Simulation summary

amorphous InGaZnO4 of low density (4.75 g/cm³), Zn atom (bonded to 4 O; 3.36 Å from the defect) at interstitial H (charge -1; as a hydroxyl; nearest metals Ga at 2.4 Å, Zn at 2.6 Å, In at 2.6 Å, Ga at 3.0 Å and Ga at 3.1 Å) / LAK on r²SCAN geometries (remark: such values missed their lab check; a learned potential made the glass; metals trap two of the electrons, and in HSE06 such forms are almost never as stable as charge +1; includes a lasting rearrangement of the glass) / ⁶⁷Zn quadrupolar coupling constant C_Q 6.9 MHz